Formula, Space group, System, Functional, Result
wurtzite GaAs, "P63mc, No. 186", "(0001) biaxial strain, ε = +1.2%", Tersoff (force field), strain energy E_s 2.703 meV atom⁻¹; mean in-plane stress (negative in compression) 1.583 GPa
CoAuCu, "P3m1, No. 156", -, EAM (force field), bulk elastic modulus 147 GPa